Compound & System & Theory & Remark & Result & observed \\
\hline
Pm-3m LaSn3(110)/Imma MgB7(010) interface & - & r2SCAN+rVV10 with HSE06 band edges & this method failed a lab check: a barrier's change between two metals on one substrate & n-type Schottky barrier height 1.10 eV; p-type Schottky barrier height 1.05 eV & - \\
Ta(110) on LaAlO3(10−14) (rhombohedral perovskite structure) & - & r2SCAN+rVV10 with HSE06 band edges & - & n-type Schottky barrier height 1.04 eV & - \\
Tb on CdS(0001) & - & r2SCAN with HSE06 band edges & this method failed a lab check: a barrier's change between two contacts on one III–V crystal; this method failed a lab check: a barrier's change between two nitrides or other such compounds on Si or Ge; 4f levels left out & n-type Schottky barrier height -0.31 eV; p-type Schottky barrier height 2.47 eV & - \\
ZrSi(001)/Si(111) interface & - & HSE06 & an idealized interface; the same calculation in r2SCAN failed its lab check & n-type Schottky barrier Φ_Bn 0.29 eV; valence-band Schottky barrier 0.86 eV & - \\
GaN/amorphous LaNbO4 interface & - & r2SCAN with hybrid band edges & a learned potential made the glass; this method failed a lab check: barrier for electrons & CBO (barrier for electrons) 1.336 eV & - \\
W/ZnTe(001) metal-semiconductor junction & - & r2SCAN with HSE06 band edges & this method failed a lab check: a barrier's change between two contacts on one III–V crystal; this method failed a lab check: a barrier's change between two nitrides or other such compounds on Si or Ge & n-type Schottky barrier height 1.25 eV; p-type Schottky barrier height 0.71 eV & - \\
Nb3Rh/Si(110) metal-semiconductor junction & - & r2SCAN with HSE06 band edges & this method failed its lab check & n-type Schottky barrier height 0.46 eV; p-type Schottky barrier height 0.66 eV & - \\
Pnma NiGe(101)/P-3m1 SrZn2P2(0001) interface & - & r2SCAN+rVV10 with HSE06 band edges & this method failed a lab check: a barrier's change between two metals on one substrate & n-type Schottky barrier height 0.54 eV; p-type Schottky barrier height 0.90 eV & - \\
P63/m Nb3S4(10-10)/Cmc21 Si2N2O(110) interface & - & r2SCAN+rVV10 with HSE06 band edges & this method failed a lab check: a barrier's change between two metals on one substrate & n-type Schottky barrier height 4.02 eV; p-type Schottky barrier height 2.63 eV & - \\
1L-SnS2 in contact with Cd(10-10) & - & r2SCAN+rVV10 with HSE06 band edges & this method failed a lab check: a barrier's change between two contacts, against spectra & n-type Schottky barrier height 0.142 eV; p-type Schottky barrier height 2.322 eV & - \\
RuB2/ZnO(10-10) metal-semiconductor junction & - & r2SCAN with HSE06 band edges & this method failed its lab check & n-type Schottky barrier height -0.06 eV; p-type Schottky barrier height 2.56 eV & - \\
Pnnm PtGe2(110) on R-3m CdCN2(01-12) & - & r2SCAN+rVV10 with HSE06 band edges & this method failed a lab check: a barrier's change between two metals on one substrate & n-type Schottky barrier height 1.64 eV; p-type Schottky barrier height 1.95 eV & - \\
P4/mmm MnIr(101)/P63mc BeO(10-10) interface & - & r2SCAN+rVV10 with HSE06 band edges & this method failed a lab check: a barrier's change between two metals on one substrate & n-type Schottky barrier height 5.34 eV; p-type Schottky barrier height 4.26 eV & - \\
Y5Sn3/6H-SiC(000-1) metal-semiconductor junction & - & r2SCAN with HSE06 band edges & this method failed its lab check & n-type Schottky barrier height 1.26 eV; p-type Schottky barrier height 1.65 eV & - \\
Ag(001) in contact with PbO(001) (litharge structure) & - & r2SCAN+rVV10 with HSE06 band edges & - & n-type Schottky barrier height 0.68 eV & Ag on PbO: Schottky barrier for electrons = 0.95 eV (300 K, n-type, highest reported value) \\
RhIn/ZnO(000-1) metal-semiconductor junction & - & r2SCAN with HSE06 band edges & this method failed its lab check & n-type Schottky barrier height 0.58 eV; p-type Schottky barrier height 1.92 eV & - \\
C in place of Si at the interface of NiSi(010) on Si(001) & 1.69×10¹⁴ per cm² & HSE06 & another sort of site lies lower; an idealized interface; the same calculation in r2SCAN failed its lab check & n-type Schottky barrier Φ_Bn 0.70 eV; valence-band Schottky barrier 0.45 eV & - \\
CoAl/ZnS(110) metal-semiconductor junction & - & r2SCAN with HSE06 band edges & this method failed a lab check: a barrier's change between two contacts on one III–V crystal; this method failed a lab check: a barrier's change between two nitrides or other such compounds on Si or Ge & n-type Schottky barrier height 1.51 eV; p-type Schottky barrier height 1.85 eV & - \\
VRh3 on Ge(001) & - & r2SCAN with HSE06 band edges & this method failed its lab check & n-type Schottky barrier height 0.70 eV; p-type Schottky barrier height -0.04 eV & - \\
HfC/InGaAs2(110) metal-semiconductor junction & - & r2SCAN with HSE06 band edges & this method failed a lab check: a barrier's change between two contacts on one III–V crystal; this method failed a lab check: a barrier's change between two nitrides or other such compounds on Si or Ge & n-type Schottky barrier height -0.25 eV; p-type Schottky barrier height 0.77 eV & - \\
Sn(100) on Ga2O3(01−12) (corundum structure) & - & r2SCAN+rVV10 with HSE06 band edges & - & n-type Schottky barrier height 0.94 eV & - \\
HfNi2Si2/AlGaN2(0001) metal-semiconductor junction & - & r2SCAN with HSE06 band edges & this method failed its lab check & n-type Schottky barrier height 1.05 eV; p-type Schottky barrier height 3.13 eV & - \\
V4As3/c-BN(110) metal-semiconductor junction & - & r2SCAN with HSE06 band edges & this method failed its lab check & n-type Schottky barrier height 3.03 eV; p-type Schottky barrier height 2.76 eV & - \\
Nb3Sb on 4H-SiC(0001) & - & r2SCAN with HSE06 band edges & this method failed its lab check & n-type Schottky barrier height 0.92 eV; p-type Schottky barrier height 2.21 eV & - \\
TiAl/diamond(111) metal-semiconductor junction & - & r2SCAN with HSE06 band edges & this method failed its lab check & n-type Schottky barrier height 4.05 eV; p-type Schottky barrier height 1.25 eV & - \\
monolayer ZrS2 on Pd(110) & - & r2SCAN+rVV10 with HSE06 band edges & this method failed a lab check: a barrier's change between two contacts, against spectra & n-type Schottky barrier height 0.606 eV; p-type Schottky barrier height 1.38 eV & - \\
Pnma Pt2Ge3(100)/Pmc21 ScAlN2(100) [wurtzite (11-20)] interface & - & r2SCAN+rVV10 with HSE06 band edges & this method failed a lab check: a barrier's change between two metals on one substrate & n-type Schottky barrier height 2.78 eV; p-type Schottky barrier height 1.43 eV & - \\
Pt(111) in contact with BaWO4(001) (scheelite structure) & - & r2SCAN+rVV10 with HSE06 band edges & - & n-type Schottky barrier height 2.76 eV & - \\
Cd on 4H-SiC(000-1) & - & r2SCAN with HSE06 band edges & this method failed its lab check & n-type Schottky barrier height 2.69 eV; p-type Schottky barrier height 0.44 eV & - \\
GdSi2/β-Ga2O3(100) metal-semiconductor junction & - & r2SCAN with HSE06 band edges & this method failed its lab check; 4f levels left out & n-type Schottky barrier height 0.12 eV; p-type Schottky barrier height 4.06 eV & - \\
amorphous Hf1O1.71N0.19 on GaN & - & r2SCAN with hybrid band edges & a learned potential made the glass; this method failed a lab check: barrier for electrons & CBO (barrier for electrons) 1.684 eV & - \\
YGe/SiGe(100) metal-semiconductor junction & - & r2SCAN with HSE06 band edges & - & n-type Schottky barrier height 0.62 eV; p-type Schottky barrier height 0.41 eV & - \\